Task: estimate the r2SCAN result for orthorhombic La2S5Ti (space group Pnma).
Answer: volume 21.2 Å³ per atom

Task: estimate the r²SCAN+rVV10 result for triclinic NaSn(C2O4)F·H2O (space group P-1).
Answer: bulk modulus 23 GPa

Q: What does r²SCAN+rVV10 give for orthorhombic Ba3Br2Si (space group Immm)?
A: The states at the Fermi level is 0.10 per eV per atom.

Q: What does r²SCAN shifted to the HSE06 gap give for SrZnSn(PO4)2 (space group P-1)?
A: The onset of direct absorption at 1 per μm is 4.53 eV, the theoretical onset above band gap is 0.01 eV, the onset of direct absorption at 10 per μm is 4.53 eV, the direct absorption at 589 nm is 0.00 per μm and the efficiency of an ideal solar cell 0.5 μm thick by direct absorption is 0.0 %.